First-principles data

| formula | symmetry | functional | relative energy of the half-Heusler phase [meV/atom] |
|---|---|---|---|
| AcPtPb | P63/mmc | r2SCAN | 5 |
| tetragonal NaSrAs | P4/nmm, No. 129 | r2SCAN | 0.0 |
| NaCdAs | P-62m | r2SCAN | -23 |
| hexagonal RbKPt | P6₃/mmc, No. 194 | r2SCAN | -3 |
| tetragonal NaInGe | P4/nmm, No. 129 | r2SCAN | -50 |